DFT results

1. hydroxylated (001) face of monoclinic-phase HfO2 bearing 7.6 bridging OH groups per square nanometer, surface Hf atom (bonded to 6 O, and to O of the adsorbate; 1.1 Å below the adsorbate-free surface's top heavy atom) beside intact adsorbed EtOH, coverage 0.95 per nm²: HSE06 ΔSCF on r2SCAN+rVV10 geometries (remark: its lab check passed, but had no case like this; less sure for a transition metal in a compound) core-level Hf 4f7/2 binding-energy shift (relative to the substrate's own line) 0.07 eV